Simulation summary

GdNiSi [P-6m2], element: H / the filling of voids (a learned potential's choice of filling) / inserted H per f.u.: 1